Simulation summary

Ag2Zn(CO3)2 (R-3); r2SCAN; total magnetic moment per atom 0.00 μB per atom
PbBiO2F (P4/nmm); optB86b-vdW; total magnetic moment per atom 0.00 μB per atom
EuClF (P-62m); r2SCAN (remark: the magnetic order is undecided); total magnetic moment per atom 2.33 μB per atom
CsLi5S3 (C2/m); PBE; total magnetic moment per atom 0.00 μB per atom
Ca2TiReO6 (P21/c); r2SCAN+U; total magnetic moment per atom 0.00 μB per atom
RbCuCoF7 (P-1); r2SCAN+U; total magnetic moment per atom 0.20 μB per atom
Ta2Ru6B (Fm-3m); r2SCAN; total magnetic moment per atom 0.00 μB per atom
Ni2Ru3Be4P (R-3m); r2SCAN; total magnetic moment per atom 0.00 μB per atom
BaMnCuP2 (P4/nmm); r2SCAN; total magnetic moment per atom 0.00 μB per atom
Rb2BaC4 (P-3m1); r2SCAN; total magnetic moment per atom 0.00 μB per atom
LaBi2O4I (P4/mmm); r2SCAN; total magnetic moment per atom 0.00 μB per atom
Ti3W2O11Cl2 (P21); r2SCAN+rVV10; total magnetic moment per atom 0.00 μB per atom
TlFeSe2 (F222); r2SCAN; total magnetic moment per atom 0.00 μB per atom
Er2Au (Pnma); r2SCAN (remark: 4f moments left out); total magnetic moment per atom 0.00 μB per atom
Pb2(SO4)(S2O3) (Cm); PBE; total magnetic moment per atom 0.00 μB per atom
RbSbB2O6 (Pmn21); r2SCAN; total magnetic moment per atom 0.00 μB per atom
KCaAlF6 (P42/mmc); PBE; total magnetic moment per atom 0.00 μB per atom
Ra2BaUO6 (P21/c); r2SCAN; total magnetic moment per atom 0.00 μB per atom
NaInTe2 (R-3m); PBE; total magnetic moment per atom 0.00 μB per atom
Sm2MnRu2RhSi4 (C222); r2SCAN (remark: 4f moments left out; the magnetic order is undecided); total magnetic moment per atom 0.26 μB per atom
germanium(II) telluride (GeTe) (Pnma); r2SCAN+rVV10; total magnetic moment per atom 0.00 μB per atom
La2MnNbO6 (P21/c); r2SCAN; total magnetic moment per atom 0.40 μB per atom
Tl2SiS3 (P-1); r2SCAN; total magnetic moment per atom 0.00 μB per atom
ScFeCo3B4 (Pmn21); PBE; total magnetic moment per atom 0.00 μB per atom